First-principles data

formula & symmetry & case & functional & remark & result \\
\hline
beta-Si3N4 & #176 & Si_i defect, charge +1, spin 1/2, about S6 symmetry, nucleus: Si with 6 N at 2.51 to 2.53 Å and 6 Si at 2.84 to 2.85 Å, part of the defect and with the most spin & r2SCAN on HSE06 geometries & - & net spin within the atom's Voronoi cell 0.656 electrons \\
c-Si & - & Au_Si-C_i complex, charge -2, spin 1/2, about Cs symmetry, nucleus: Au with 5 Si at 2.42 to 2.52 Å, part of the defect, 3.48 Å from the atom with the most spin & DD-PBE0 on HSE06 geometries & another electronic state than HSE06's & net spin within the atom's Voronoi cell 0.101 electrons \\
alpha-quartz SiO2 & - & P_Si defect, charge 0, spin 1/2, about C2 symmetry, nucleus: Si with 4 O at 1.60 to 1.62 Å, 4.5 Å from the atom with the most spin, mean of 2 alike & PBEsol on HSE06 geometries & this charge is never the stable one & net spin within the atom's Voronoi cell 0.000 electrons \\
4H-SiC & P63mc & Co on Si's site, 4H polytype, charge -2, spin 3/2, on the hexagonal site of Si, about C3v symmetry, nucleus: Si with 4 C at 1.82 to 1.91 Å, 3.07 Å from the atom with the most spin, mean of 6 alike & PBEsol on HSE06 geometries & - & net spin within the atom's Voronoi cell 0.022 electrons \\
monoclinic HfO2 & #14 & Ti_Hf defect, charge -2, spin 1, about C1 symmetry, nucleus: Hf with 7 O at 1.97 to 2.29 Å, 3.92 Å from the atom with the most spin & HSE06 hybrid DFT & - & net spin within the atom's Voronoi cell 0.009 electrons; d contribution to the site's PAW-sphere spin magnetisation 0.008 electrons \\